First-principles data

We ran PBE0-D3(BJ)//ωB97X-D3(BJ) on gaseous Rh(acac)(chd) (name: (acetylacetonato)(1,3-cyclohexadiene)rhodium) (remark: not checked against measurements) and found that its vertical ionisation energy (VIE) is 7.13 eV, its first adiabatic ionization energy is 6.89 eV, its adiabatic electron affinity E<sub>ea</sub> is 0.14 eV and its vertical electron detachment energy of the anion is 0.82 eV.
When gaseous GeCl3(OPh)⁻ (doublet, anion of: trichloro(phenoxy)germane) is calculated with ωB97X-D3(BJ), the zero-point energy is 2.677 eV.
We ran B3LYP-D4/C-PCM with no outer waters on [Au(C<sub>6</sub>H<sub>5</sub>N<sub>3</sub>)(OH)(H<sub>2</sub>O)<sub>2</sub>]²⁺(aq) (square planar, singlet, ligand bound by 1 ring N, protonated at ring N; ligand, in any protonation state: benzotriazole) and found that its internuclear distance between the most positively charged H and the O bonded to it is 0.978 Å, its zero-point vibrational energy (ZPVE) is 457.5 kJ/mol and its Au coordination number is 4.
When the surface obtained by adsorbing 5.0 HF per nm² on bare a-HfO<sub>2</sub> (A = 1.20 nm² per surface cell) is calculated with r2SCAN+rVV10 (remark: a rebuilt layer, which a real surface needn't reach; from a provisional projection; one patch of a glass that a learned potential made), the ICOHP_avg,before of retained O–Hf back bonds for surface O that ends up bonded to 1 added H is -6.20 eV and the average O-Hf back-bond ICOHP after surface modification (unbroken bonds, surface O with 1 added H) is -3.95 eV.
When a (110) superlattice of perovskite SrTiO3 and BaTiO3 (2 and 2 cation planes in turn, stress-free, space group Pc, pseudocubic axes a ≤ b, single domain at 0 K and fixed strain) is calculated with DFT (PBEsol) (remark: the same calculation in r2SCAN+rVV10 missed its lab check; the cell is polar, so this may be a frozen ferroelectric's response; omits the quantum motion that keeps real SrTiO3 non-polar), the directionally averaged static relative permittivity ε<sub>r</sub> is 112, the out-of-plane static dielectric constant is 109, the ε<sub>s</sub> along a is 93.5, the static dielectric tensor component ε<sub>bb</sub> is 93.5 and the static permittivity parallel to the c axis is 150.
We ran r2SCAN+rVV10 on polar orthorhombic (Pca21) HfO2 with Si on 3.12% of the cation sites and Ti on 3.12% of the cation sites (stress-free, one quasi-random Hf30SiTiO64 cell) and found that its mean static dielectric constant at fixed strain is 23.7, its static dielectric constant along the long a axis at fixed strain is 19.7, its clamped static relative permittivity along b is 26.3 and its low-frequency dielectric constant along [001], the polar axis, at constant strain is 25.2.
When the (H<sub>i</sub> + N<sub>i</sub>) complex in wurtzite AlN (No. 186) (charge -1, spin 1/2, about Cs symmetry, nucleus: N with 4 Al at 1.82 to 2.00 Å, 2.34 Å from the atom with the most spin) is calculated with DD-PBE0 on HSE06 geometries (remark: this charge is never the stable one), the a<sub>iso</sub>(¹⁴N) is 27.9 MHz, the axial part b of the ¹⁴N hyperfine interaction (A∥ = a<sub>iso</sub> + 2b) is 5.92 MHz, the e²Qq/h (¹⁴N) is 0.64 MHz and the Voronoi spin population of the atom is 0.114 electrons.
We ran optB88-vdW//rev-vdW-DF2 on an adlayer of atomic B on Co(0001) (0.85 nm² cell) (remark: not checked against measurements; the surface itself rearranges; at best metastable in rev-vdW-DF2; lies above a mixture of thinner and denser layers in rev-vdW-DF2; may be far too high, as forms that rebuild the surface were set aside) and found that its mean energy of formation per adsorbate from BH<sub>3</sub>(g) and H<sub>2</sub>(g) at 11.8 per nm² is -0.86 eV.
When Pd<sub>C</sub> in zinc-blende SiC (net charge +2 e) is calculated with DFT (PBEsol) (remark: from a small supercell, whose images affect the defect strongly), the nearest-neighbor Pd–Si distance (4 Si atoms) is 2.23 Å and the Pd–Si bond-stretching force constant (4 nearest Si neighbours) is 13.3 eV/Å².
We ran HSE06 on r2SCAN geometries on an O atom (bonded to 3 In; 3.87 Å from the defect) at an O vacancy (charge 0; the missing O was bonded to 2 Ga and 3 Zn; nearest metals Zn at 1.7 Å, Ga at 1.7 Å, Ga at 2.3 Å, Zn at 2.4 Å and Zn at 2.5 Å) in low-density amorphous InGaZnO<sub>4</sub> (5.53 g/cm³) (remark: such values missed their lab check; a learned potential made the glass) and found that its NQCC C_Q for ¹⁷O is 5.36 MHz.
When Hf-doped wurtzite Al<sub>0.75</sub>Sc<sub>0.25</sub>N with Hf on 6.25% of cation sites and charge-compensating vacancies on 2.08% of cation sites ((0001) thin film under -1% biaxial strain, one quasirandom Al<sub>32</sub>Sc<sub>12</sub>Hf<sub>3</sub>N<sub>48</sub> supercell) is calculated with DFT (LDA) (remark: not checked against measurements), the a lattice parameter is 3.226 Å and the cell length c is 4.914 Å.
We ran r2SCAN molecular dynamics on the recoil ejection of N from the surface of adsorbate-free TiN(100) (outward normal impulse on an outermost nitrogen atom bound to the surface via 5 titanium neighbors, 0.71 nm² simulation cell at 0 K) (remark: not checked against measurements) and found that its critical recoil energy is 9.38 eV and its ratio of threshold recoil energy to frozen-atom removal energy is 1.12.
When a T-phase (P42/nmc) HfO<sub>2</sub> (101) film with 6 layers of metal ions and vacuum on both sides (indices referred to a 3.6 × 3.6 × 5.2 Å cell, clean surfaces, 2 Sc substituting for Hf and 1 O vacancy per 45 Å² surface cell, dopants in the top cation layer) is calculated with r2SCAN on r2SCAN+rVV10 geometries (remark: the same calculation in r2SCAN+rVV10 missed its lab check; includes the doped film's leaving its phase; includes the doped film's leaving its phase with the dopants in the middle), the segregation energy from the film's middle (negative if favorable) is -0.391 eV per Sc.
We ran transition-state theory on r2SCAN+rVV10 on the reaction Ru(chd)(CO)3 → C9H7O3Ru* + H* (by C-H scission; Ru(chd)(CO)3 = tricarbonyl(1,3-cyclohexadiene)ruthenium) at a full inhibitor layer of butanal (bound by butanal → C4H7O* + ½ H2; 3.8 per nm²), less one molecule per cell, on bare Ru(0001) (1.57 nm² cell, gas at 10 Pa) (remark: not checked against measurements; an unconfirmed saddle; the inhibitors move aside, over an unknown barrier; with estimated vibrations) and found that its Arrhenius activation energy for reaction from the adsorbed state (250 °C) is 0.45 eV, its log10 of the prefactor of the reaction from the adsorbed state in s⁻¹ at 250 °C is 13.1, its decadic logarithm of the rate coefficient in s⁻¹ for reaction out of the adsorbed state at 250 °C is 8.8, its log k<sub>b</sub> (base 10, backward reaction, s⁻¹) at 250 °C is -0.5 and its log10 of the reactive sticking probability at 250 °C is -4.7.
When the reaction TaH3(Cp)* → TaH3* + (Cp)* on N-terminated ε-TaN(10-11) is calculated with harmonic transition-state theory on optB88-vdW//rev-vdW-DF2 (remark: the same calculation in rev-vdW-DF2 missed its lab check on barriers; a much lower path may exist; DFT didn't follow the whole path), the log10 of the rate constant of the forward reaction in s⁻¹ at 200 °C is -4.7, the log10 of the rate constant of the forward reaction in s⁻¹ at 300 °C is -1.6, the log10 of the rate constant of the forward reaction in s⁻¹ at 400 °C is 0.6 and the log10(k<sub>rev</sub>/s⁻¹) at 300 °C, per site at unit coverages is 4.9.
When the gas-phase ion-pair formation e⁻ + GeCl2(NCMe) → GeCl(NCMe)⁺ + Cl⁻ + e⁻ (NCMe: acetonitrile) is calculated with PBE0-D3(BJ)//ωB97X-D3(BJ) (remark: not checked against measurements), the 0 K thermochemical threshold energy is 6.52 eV.
When N on O's site next to a vacancy of Mg in MgO (Fm-3m) (charge -2, spin 1/2, about C4v symmetry, nucleus: Mg with 5 O at 2.05 to 2.18 Å and 1 N at 2.09 Å, 2.09 Å from the atom with the most spin, mean of 4 alike) is calculated with DD-PBE0 on HSE06 geometries (remark: the isotropic part lacks core polarization), the ²⁵Mg Fermi contact term a<sub>iso</sub> is 3.98 MHz and the dipolar hyperfine constant b(²⁵Mg) with A∥ = a + 2b is -0.23 MHz.
We ran DLPNO-CCSD(T)/CBS//B3LYP-D4 plus ωB97M-V/SMD solvation on the HF + Si(OH)<sub>3</sub>(CH<sub>2</sub>NH<sub>2</sub>) reaction yielding CH<sub>3</sub>(NH<sub>2</sub>) + SiF(OH)<sub>3</sub> in water (un-ionized molecules at 1 M in pure water, without explicit solvation) (remark: checked against only a few measurements; the continuum hydrates HF too weakly) and found that its reaction Gibbs energy Δ<sub>r</sub>G at 25 °C is -154.6 kJ/mol.
When Al(CH3)3F adsorbed on W(110) is calculated with RPBE//rev-vdW-DF2 (remark: the same calculation in rev-vdW-DF2 missed its lab check; a pose with a barely broken bond is lower; some starts fell apart, so it may be short-lived), the E<sub>form</sub> using solid Al and CH<sub>4</sub>, HF and H<sub>2</sub> gases as references is 0.69 eV.
We ran RPBE-D3//r2SCAN+rVV10 on AlMe2Cl adsorbed on GaN(10-10), with one F on each top Ga and one H on each top N (intact molecule, surface coverage 1.01 nm^-2) (remark: not checked against measurements; counts from the monomer, though the vapour can be largely dimers; at best metastable, as a reacted form is lower in r2SCAN+rVV10) and found that its electronic adsorption energy ΔE<sub>ads</sub>, exothermic negative is -1.10 eV.
We ran hybrid DFT (HSE06) on Si-vacancy-assisted migration of Si-site Sb in diamond cubic Si (No. 227) (path: the lowest for long-range travel, charge -1) and found that its activation energy for migration is 1.20 eV.
We ran r2SCAN + harmonic transition-state theory on B migration by the interstitial mechanism in WSi2 (I4/mmm) (in the fastest direction, along [001]) (remark: not checked against measurements; most of the impurity would be trapped at vacancies, so a measured diffusivity would be lower) and found that its log₁₀ D (D in m²/s) at 100 °C is -33.6, its log₁₀ D (D in m²/s) at 400 °C is -21.3, its log₁₀ D (D in m²/s) at 800 °C is -15.6, its activation energy for diffusion from the Arrhenius slope at 400 °C is 2.05 eV and its base-10 logarithm of the Arrhenius prefactor for diffusion in m²/s at 400 °C is -6.0.
When an O atom (bonded to 4 Zn; to 3 Zn without the defect; 2.49 Å from the defect) at interstitial H (charge -1; as H on metal; nearest metals Zn at 1.8 Å, In at 1.9 Å, Zn at 2.8 Å, Ga at 3.0 Å and Zn at 3.2 Å) in amorphous In-Ga-Zn oxide (In:Ga:Zn = 1:2:1) is calculated with DFT (r2SCAN) (remark: such values missed their lab check; a learned potential made the glass; usually not the lowest form at this charge; includes a lasting rearrangement of the glass), the NQCC C_Q for ¹⁷O is 2.01 MHz and the η<sub>Q</sub> is 0.09.
We ran r2SCAN+rVV10 on bulk monoclinic (P21/c) ZrO2 (clamped to the polar phase's lattice in its (001) plane, twofold axis a along the polar phase's long axis) (remark: not checked against measurements) and found that its edge a of its 12-atom cell is 5.269 Å, its edge b of its 12-atom cell is 5.059 Å and its edge c of its 12-atom cell is 5.269 Å.